Simulation summary

| crystal | symmetry | case | functional | remark | result |
|---|---|---|---|---|---|
| clean α-Al2O3(0001) | - | Ta atom (bonded to 5 N) of intact adsorbed Ta(NMe2)5, coverage = 0.73/nm2 | PBEsol ΔSCF on r2SCAN+rVV10 geometries | not checked against measurements; partly dissociated, with a bond stretched by over 18%; at best metastable, as a reacted form is lower; less sure for a transition metal in a compound | core-level shift ΔEB of Ta 4f7/2 referenced to Ta bonded to 5 N in isolated PDMAT molecules 1.35 eV |
| in-plane Co diffusion at the Rh(111)/TiN(111) coincidence interface (Ti-terminated TiN) | - | near-coincidence 16:13 cell, rotated through 13.9°, TiN layer under -0.4% and -0.4% in-plane strain | PBEsol | the same calculation in r2SCAN missed its lab check; an idealized interface | energy difference between substitutional Co and the most stable state of Co there 0.00 eV; relative stability of the Co_Rh–V_Rh pair (energy above the most stable Co state there) 1.54 eV |
| HF-induced Ge-Ge bond breaking in Ge(GeH3)(OH)F-GeH3 (a germanium cluster model) in water | - | extra explicit waters: 3, etchant: 1 M, mechanism: associative | r2SCAN-D4/SMD//B3LYP-D4 | this method missed its lab check; ωB97M-V's barriers for Ge and SiGe are far above those from measured etch rates | ΔG‡ at 25 °C (maximum rise in G from the reactants or any prior minimum) 131.9 kJ mol⁻¹; log10 of the Eyring rate constant per bond (s⁻¹) at 25 °C and 1 M etchant -10.3 |
| decomposition of adsorbed Al(CH3)3 to adsorbed Al(CH3)2 and CH3 over Al/Sc-terminated Al3Sc(111) with 10.3 preadsorbed scandium atoms per square nanometer | - | slab cell with a surface area of 1.16 nm² | harmonic transition-state theory on RPBE//rev-vdW-DF2 | the barrier may be too high, as the path starts above the reactants' lowest state | 300 °C reverse rate constant per site at unit coverages, log10(k/s⁻¹) 5.9 |
| wurtzite AlN | P63mc | Ga on Al's site next to interstitial H, charge 0, spin 1/2, about Cs symmetry, nucleus: Al with 4 N at 1.88 to 1.90 Å, 3.97 Å from the atom with the most spin | HSE06 | this charge is never the stable one | ²⁷Al quadrupolar coupling constant 1.81 MHz; electric field gradient asymmetry parameter 0.23; spin density integrated over the atom's Voronoi cell 0.011 electrons; s-orbital spin population in the atom's PAW sphere 0.003 electrons; PAW-sphere p spin population of the atom 0.006 electrons; d contribution to the site's PAW-sphere spin magnetisation 0.002 electrons |
| amorphous Ga-Zn oxide (Ga:Zn = 5:1) | - | Zn atom (bonded to 5 O; 3.13 Å from the defect) at interstitial H (charge +1; as a hydroxyl; nearest metals Ga at 2.4 Å, Ga at 2.4 Å, Ga at 2.6 Å, Zn at 2.7 Å and Zn at 3.1 Å) | HSE06 on r2SCAN geometries | such values missed their lab check; a learned potential made the glass | electric quadrupole interaction constant C_Q(⁶⁷Zn) -27.5 MHz |
| HfF4(-111) surface | - | reaction Hf(acac)3* + F* + Hacac(g) → Hf(acac)4* + HF(g) at a top Hf atom (originally bonded to 6 F), 1.78 nm² slab cell | HSE06-D3(BJ)//r2SCAN+rVV10 | not checked against measurements; a state may be metastable; crowded by its periodic images | reaction energy of the ligand uptake step 0.53 eV |
| otherwise pristine GaAs(001)-(2×4)β2 | - | reaction AsH3(g) + Cl* → AsH2* + HCl(g) (exchange with a surface group; the molecule's H atom bonds to the surface group's Cl atom, and the rest of the molecule stays on the surface) at a surface Ga atom at the trench's edge, neighbouring As capped by H, 2.55 nm² simulation cell | transition-state theory on RPBE//r2SCAN+rVV10 | not checked against measurements | log10 of the rate in s⁻¹ per unoccupied site for gas-phase reactant at 1 Torr crossing the barrier at 400 °C -8.4; log10 of the rate in s⁻¹ per unoccupied site for gas-phase reactant at 1 Torr crossing the barrier at 550 °C -6.2; log10 of the rate in s⁻¹ per unoccupied site for gas-phase reactant at 1 Torr crossing the barrier at 700 °C -4.7 |
| Co | No. 225 | Ti_Co-O_i pair, periodic simulation cell of 108 sites | r²SCAN | not checked against measurements; r2SCAN overstates cobalt's moment | E_bind for the most energetically favourable geometry found (positive if bound) 0.906 eV |
| initially bare Cu(110), then modified (added Cl: 8.4 per nm²) | - | recoil ejection of Cu from the surface, kick along the outward normal to the Cu atom, which has 7 Cu-Cu and 2 Cu-Cl bonds to the surface and lies 1.82 Å below the highest atom, 0.72 nm² cell at 0 K, one trajectory after a recoil of 6.24 eV, the departing fragment being the kicked atoms with any ligands that hung on them, less any that have broken away | r2SCAN molecular dynamics | - | backward pull on the departing fragment at 13.57 fs 1.97 eV/Å; backward pull on the departing fragment at 24.92 fs 1.39 eV/Å; backward pull on the departing fragment at 39.51 fs 0.71 eV/Å; backward pull on the departing fragment at 52.2 fs 1.05 eV/Å; backward pull on the departing fragment at 68.5 fs 1.47 eV/Å; backward pull on the departing fragment at 86.95 fs 1.77 eV/Å |
| Si–Ge bond scission in aqueous SiH(GeH3)2-GeH3, a molecular model of SiGe, by H2O with the aid of H3PO4 | - | explicit solvation by 3 extra waters, 1 molar etchant, direct channel, not via an adduct | PBE0-D3(BJ)/SMD//B3LYP-D4 | this method missed its lab check | Gibbs energy change ΔG for forming the prereaction complex from the separated reactants at 25 °C 30.0 kJ mol⁻¹; Gibbs energy of the first transition state relative to the separated reactants (Si-O forms, Si-Ge breaks and 2 H transfers, 25 °C) 133.8 kJ/mol; Gibbs free energy change from the separated reactants to the bond-cleaved intermediate bearing a new group on the central atom at 25 °C 119.6 kJ mol⁻¹; ΔG(TS2, 3 H transfers) vs. separated reactants at 25 °C 118.2 kJ mol⁻¹; Gibbs free energy of the product complex relative to the separated reactants at 25 °C 6.6 kJ mol⁻¹ |
| HCHO* dissociating to CH2* + O* on Ru(0001) at 3.1 Me-amd/nm² | - | 1.59 nm² cell, Me-amd: N,N'-dimethylacetamidinate | rev-vdW-DF2 | this method missed its lab check on clean surfaces' barriers; the clean surface's cell may differ in width | coverage-induced shift of the transition-state energy from its clean-surface value, both relative to the gas phase 0.25 eV |
| monoclinic ZrO2 | No. 14 | yttrium–nitrogen complex (Y_Zr–N_O), charge +1, spin 1/2, on the O site with 3 Zr at a mean 2.09 Å, about C1 symmetry, nucleus: Zr with 7 O at 2.04 to 2.30 Å, 3.14 Å from the atom with the most spin | PBEsol on HSE06 geometries | the isotropic part is numerically unsure by about 3 MHz; the isotropic part lacks core polarization | ⁹¹Zr Fermi contact term A_iso -18.4 MHz |
| TiN | No. 225 | decohesion at a (100) layer of iridium atoms substituting for titanium, Ir coverage 2.79 nm⁻², i.e. 1 per 4 surface primitive cells, neutral supercell, 2.12 Å interplanar spacing at the cut, both fracture faces terminated by Ti and N | RPBE on rescaled r2SCAN geometries | not checked against measurements; may be of another magnetic state | rigid ΔW_sep per Ir atom (doped minus pure crystal) -1.34 eV; rigid-block cohesive strength estimated at the separation of maximum traction in r2SCAN 23.6 GPa; relative change in peak traction compared with the pure crystal, estimated at the r2SCAN peak opening -12.5 % |
| gas-phase ligand exchange between SiH(OCH3)3 and SiH4 to form SiH2(OCH3)2 and SiH3OCH3 | - | - | ωB97M-V//ωB97X-D3(BJ) | not checked against measurements; part of the path wasn't followed, so the barrier may be higher | ΔH‡ (298 K, singlet, vs. separated reactants) 103.0 kJ mol⁻¹ |
| one H2O molecule on free-standing graphene with a trivacancy | - | - | rev-vdW-DF2 on r2SCAN+rVV10 geometries | r2SCAN+rVV10 missed its lab check on the few such cases measured; bonds of the sheet break open; one such state, which may not be the lowest | energy relative to the free gas, dissociated and chemisorbed -3.47 eV |